transition-state theory on optB88-vdW//r²SCAN+rVV10 predicts that the reaction [C8H17O3P]H* + Hf(NMe2)4 → [C8H17O3P]Hf(NMe2)3* + HNMe2 (Hf(NMe2)4 = tetrakis(dimethylamido)hafnium) at a full inhibitor layer of octylphosphonic acid (bound by OctPO3H2 + OH* → PC8H17O3* + H* + H2O; 5.0 per nm²), less one molecule per cell, on amorphous HfO₂ with 6.7 OH/nm² (1.19 nm² supercell, gas pressure 10 Pa) (remark: not checked against measurements; from a constrained structure, not a true saddle; one patch of a glass that a learned potential made; the reference layer relaxed to a lower form; with estimated vibrations) has a log10 of the rate constant of the reaction from the adsorbed state in s⁻¹ (250 °C) of -38.5. transition-state theory on rev-vdW-DF2//r²SCAN+rVV10 gives the reaction RuCpEt(CO)2 → Ru(C5H5)Et(CO)* + CO* (RuCpEt(CO)2 = dicarbonyl(cyclopentadienyl)(ethyl)ruthenium) at a full inhibitor layer of aniline (bound by aniline → C6H6N* + ½ H2; 5.4 per nm²), less one molecule per cell, on Cu (111), bare (1.48 nm² supercell, gas pressure 10 Pa) (remark: not checked against measurements; a lower path may exist; a surface atom is drawn up, over an unknown barrier; from a constrained structure, not a true saddle; the inhibitors move aside, over an unknown barrier; with estimated vibrations) a Arrhenius activation energy of the reaction from the adsorbed state (250 °C) of 3.48 eV, a log10 of the rate constant of the reaction from the adsorbed state in s⁻¹ (250 °C) of -21.2 and a log10 of the reaction probability per collision (250 °C) of -35.3. r²SCAN+rVV10 gives tetrakis(dimethylamido)hafnium adsorbed on a full inhibitor layer of octylphosphonic acid (bound by OctPO3H2 + NH2* → PC8H18O3* + NH3; 4.3 per nm²), less one molecule per cell, on amorphous Si₃N₄ with surface densities of 4.3 NH₂ and 4.3 NH per nm² (slab cell with a surface area of 1.16 nm²) (remark: not checked against measurements; one patch of a glass that a learned potential made; the reference layer relaxed to a lower form; the slab has a lower form) a molecular adsorption energy (negative if bound) of -0.66 eV. transition-state theory on ωB97M-V//r²SCAN+rVV10 predicts that the reaction CoCp(CO)2 → Co(C5H5)(CO)* + CO (CoCp(CO)2 = dicarbonyl(cyclopentadienyl)cobalt) at a full inhibitor layer of (dimethylamino)trimethylsilane (bound by SiMe3(NMe2) + H* → SiC3H9* + C2H7N; 2.8 per nm²), less one molecule per cell, on amorphous SiO₂ with 4.1 OH/nm² (1.45 nm² supercell, gas pressure 10 Pa) (remark: not checked against measurements; its electronic state is in doubt; no saddle was found; one patch of a glass that a learned potential made; the products lie above the transition state; the slab has a lower form; with estimated vibrations) has a log10 of the net rate per site in s⁻¹, ignoring competing reactions (150 °C) of -10.8, a log10 of the net rate per site in s⁻¹, ignoring competing reactions (250 °C) of -8.7 and a log10 of the net rate per site in s⁻¹, ignoring competing reactions (350 °C) of -7.2. r²SCAN+rVV10 predicts that the reaction MoO2Br2 → MoO2Br* + Br* at a full inhibitor layer of butanethiol (bound by BuSH → C4H9S* + ½ H2; 6.1 per nm²) on bare W(110) (1.48 nm² cell) (remark: not checked against measurements; the inhibitors move aside, over an unknown barrier) has a reaction energy (from the separated reactants to the adsorbed products) of -1.04 eV. transition-state theory on r²SCAN+rVV10 gives the reaction RuO4 → RuO3* + O* at a full inhibitor layer of 1-hexyne (bound by BuCCH → C6H9* + ½ H2; 5.6 per nm²), less one molecule per cell, on bare TiN(100) slab (1.78 nm² supercell, gas pressure 10 Pa) (remark: not checked against measurements; a surface atom is drawn up, over an unknown barrier; from a constrained structure, not a true saddle; its electronic state is in doubt; other bonds change too; the adsorbed precursor is ionized, so this holds only at about one per cell; the inhibitors move aside, over an unknown barrier; the top may be a constrained point on the way into the layer; the top of the way in, as none of the reaction's own was located; with estimated vibrations) a log10 of the net rate per site in s⁻¹, ignoring competing reactions (150 °C) of 4.3, a log10 of the net rate per site in s⁻¹, ignoring competing reactions (250 °C) of 4.3 and a log10 of the net rate per site in s⁻¹, ignoring competing reactions (350 °C) of 4.2. transition-state theory on optB88-vdW//r²SCAN+rVV10 gives bis(ethylcyclopentadienyl)ruthenium adsorbed on a full inhibitor layer of pinacolborane (bound by HBpin → BC6H12O2* + ½ H2; 2.5 per nm²), less one molecule per cell, on Ru (0001), bare (slab cell with a surface area of 1.57 nm²) (remark: not checked against measurements; with estimated vibrations) a Arrhenius activation energy of molecular desorption (250 °C) of 0.79 eV, a log10 of the rate constant of molecular desorption in s⁻¹ (150 °C) of 9.1, a log10 of the rate constant of molecular desorption in s⁻¹ (250 °C) of 10.9 and a log10 of the rate constant of molecular desorption in s⁻¹ (350 °C) of 12.1. transition-state theory on r²SCAN+rVV10 gives the reaction [C6H6N]* + MoO2Cl2 → Cl* + [C6H6N]MoO2Cl at a full inhibitor layer of aniline (bound by aniline → C6H6N* + ½ H2; 3.9 per nm²), less one molecule per cell, on Mo(110)-(2×1)-O (0.5 ML, threefold hollow sites) (1.82 nm² supercell, gas pressure 10 Pa) (remark: not checked against measurements; a lower path may exist; from a constrained structure, not a true saddle; the top may be a constrained point on the way into the layer; with estimated vibrations) a log10 of the net rate per site in s⁻¹, ignoring competing reactions (250 °C) of -5.4, a log10 of the net rate per site in s⁻¹, ignoring competing reactions (400 °C) of -1.0 and a log10 of the net rate per site in s⁻¹, ignoring competing reactions (550 °C) of 0.5. rev-vdW-DF2//r²SCAN+rVV10 predicts that the reaction O-H* + MoCl5 → O-MoCl4* + HCl at a full inhibitor layer of ethanol (bound by EtOH + OH* → C2H5O* + H2O; 3.4 per nm²), less one molecule per cell, on a-WO₃ surface (4.1 OH nm⁻²) representing the native oxide of tungsten (slab cell with a surface area of 1.46 nm²) (remark: not checked against measurements; one patch of a glass that a learned potential made) has a reaction energy (from the separated reactants to the separated products) of 0.77 eV.